Compound; Space group; Method; Remark; Enthalpy of mixing ΔH_mix from the Cm end members Y3LuB4 and Y3LuGa4 [meV per atom]
Y3LuGaB3 (yttrium lutetium gallium boride); Cm; LAK; doubtful: it includes the strain energy of another functional's geometry; 201.3